Calculated properties

formula, functional, remark, "activation enthalpy at 298 K (from separated reactants, singlet path) [kJ/mol]"
gas-phase conversion of TaBr4I to TaBr3I2 via protonolysis by HI with release of HBr, ωB97M-V//ωB97X-D3(BJ), this method missed its lab check on activation energies, 27.4
oxidative addition Pt(CH3)2(CO)2(g) + GeH4(g) → PtH(GeH3)(CH3)2(CO)2(g), PBE0-D3(BJ)//ωB97X-D3(BJ), the same calculation in ωB97M-V missed its lab check on activation energies, 77.2